Simulation summary

NbFe4Pt5 (P4/mmm), (110) surface, 7.7 Å film | HSE06 hybrid DFT (remark: doubtful: it includes the strain energy of another functional's geometry) | surface energy γ 2.13 J/m^2
Mg4Sn3 (Immm, no. 71) | r²SCAN+D3(BJ) | electronic DOS in a window of about ±0.2 eV centered on the Fermi energy 0.354 states/eV per atom